crystal, symmetry, case, theory, remark, result
single adatom of Ta on a one-layer-thick MoSe2 sheet, -, -, rev-vdW-DF2, "the same calculation in r2SCAN+rVV10 missed its lab check on metal adatoms; a closer site of lower spin may have been missed; the adatom is metastable, as it's lower once it enters or rearranges the surface", adsorption energy relative to the free atom (negative = bound) -2.333 eV
SiO2 on Si0.75Ge0.25(001) biaxially strained to the Si lattice constant, -, Si atom (bonded to 3 Si at 2.34 to 2.36 Å and 1 Ge at 2.37 Å; 4.9 Å from the defect's centre; 7.6 Å into the Si0.75Ge0.25 from the interface) at interstitial H (charge +1; 6.8 Å into the Si0.75Ge0.25 from the interface) in a stack, HSE06 ΔSCF, atoms' shifts narrowly missed their lab check; one small model of the interface; the alloy is an ordered stand-in; the frozen core made Si's shifts 12% too large in test molecules, Si 2p chemical shift relative to the same atom in the absence of the defect 0.26 eV
OH-terminated amorphous InGaZnO4 (6.9 OH nm⁻²), -, "band of the antisymmetric deformation of CH3 bonded to C (mixed with the scissor of CH2 bonded to C and N; 4 modes per cell) at the reacting site before the step O-H* + O-SiH2(NEt2)* → (O)2SiH2* + HNEt2 (earlier: SiH2(NEt2)2 binds at O-H and loses NEt2 as HNEt2), cell covering 1.2 square nanometres", r2SCAN+rVV10, "not checked against measurements; one small patch, and a learned potential made the glass", infrared intensity per cell for polarization perpendicular to the surface 7.1 km/mol
Ta4N5, No. 87, ruthenium hopping between interstitial positions, RPBE on r2SCAN geometries, not checked against measurements; a lower path may be missing, "activation energy for migration in three dimensions 3.57 eV; formation energy of the highest transition state for Ru migration, referenced to bulk Ru 7.39 eV"
TaC, No. 225, "isolated [100] nanowire with a diameter of 0.44 nm, made, longitudinal transport at 300 K, one 6-atom Ta3C3 unit per period", r²SCAN, not checked against measurements; very sensitive to the Fermi level; another spin state competes, ballistic conductance G with a rigid -0.2 eV shift of the Fermi level 1.00 G₀; ballistic conductance G with a rigid -0.1 eV shift of the Fermi level 1.00 G₀; ballistic conductance G with a rigid +0.1 eV shift of the Fermi level 2.05 G₀; ballistic conductance G with a rigid +0.2 eV shift of the Fermi level 2.82 G₀
bare Ag(111), -, "ordered monolayer of the amine C10H6F17N (R-NH2 → RNH2*, R = 1H,1H,2H,2H-perfluorodecyl), 2.32 molecules per nm², 1 per cell", BEEF-vdW on rev-vdW-DF2 geometries, not checked against measurements, reaction energy per molecule relative to the uncoated surface and gas-phase molecules (negative = favorable) -1.11 eV; work function of the surface without the monolayer 4.63 eV
amorphous In-Zn oxide (In:Zn = 1:2), -, "Zn atom (with a share of the trapped electrons; neighbours O at 1.94, 1.95 and 2.00 Å; nearest metal In at 2.61 Å; 3.31 Å from the defect) at interstitial H (charge -1; as a hydroxyl; nearest metals In at 2.5 Å, In at 2.6 Å, In at 2.8 Å, In at 2.9 Å and In at 3.3 Å)", r²SCAN, "not checked against measurements; a learned potential made the glass; metals trap two of the electrons, and in HSE06 such forms are almost never as stable as charge +1; includes a lasting rearrangement of the glass; without the cell's charged background, about 0.2 eV higher per unit of positive charge; with the core hole its sign may differ", initial-state Zn 1s binding energy relative to the average for zinc in the defect-free film 0.59 eV; defect-induced initial-state shift in the Zn 1s binding energy of the same atom 0.81 eV
TiN(001)/amorphous Al2O3/TiN(001), -, Ti atom (bonded to 5 N at 2.03 to 2.14 Å and 1 O at 2.21 Å; bonded to the added O; 4.2 Å into the electrode from the electrode's outer plane) at O on N's site (4.2 Å into the electrode from the electrode's outer plane) in a stack, LAK ΔSCF on r2SCAN geometries, "atoms' shifts narrowly missed their lab check; one small model of the interface; the stack has a lower, rebuilt form", Ti 2p chemical shift relative to the same atom in the absence of the defect -0.04 eV
amorphous As2Se3, -, "reaction Se-Se + H2 → Se-H + H-Se of one molecule with one Se-Se bond, at one 2.36 Å bond picked as typical, with the attacked Se bonded to 1 Se and 1 As, and the leaving Se to 1 Se and 1 As at an angle of 108° to the bond", r2SCAN on r2SCAN+rVV10 geometries, not checked against measurements; a learned potential made the glass, insertion energy of the intact molecule from the gas phase to a site beside the bond in the empty glass 0.63 eV
polar Pca2₁ ZrO2 with cation-site fractions of 6.25% Sr and 12.5% Nb, -, "stress-free, one Zr26Nb4Sr2O64 SQS, homogeneous ferroelectric reversal, oxygen shifting across the cation planes via the Pbcm phase", r²SCAN, the same calculation in r2SCAN+rVV10 missed its lab check; real films switch at far lower fields, "intrinsic coercive field from the maximum slope of the switching path, forward 12.8 MV/cm; intrinsic coercive field for backward switching, from the steepest slope of the energy path 16.1 MV/cm"
"Mn_6/ZnO(10-10) (wurtzite, bare surface)", -, before reaction with the surface, GGA-PBEsol, "the same calculation in r2SCAN+rVV10 missed its lab check; a larger cell may hold a lower, longer shape; the flat form isn't level", energy change on going from the flat-lying to the heaped or upright form -0.09 eV
reaction Si2H6* → SiH3SiH2* + H* on Ru/Si-terminated CsCl-type RuSi(110) with 2.1 trimethylenemethane (tmm) per nm² preadsorbed, -, "0.97 nm² cell, tmm: trimethylenemethane", harmonic transition-state theory on r2SCAN+rVV10//rev-vdW-DF2, the same calculation in rev-vdW-DF2 missed its lab check on clean surfaces' barriers; an adsorbate has partly split; it may split as it lands, "log10(k1/s⁻¹), forward step, T = 200 °C 7.4; log10(k1/s⁻¹), forward step, T = 300 °C 8.5; log10(k1/s⁻¹), forward step, T = 400 °C 9.2"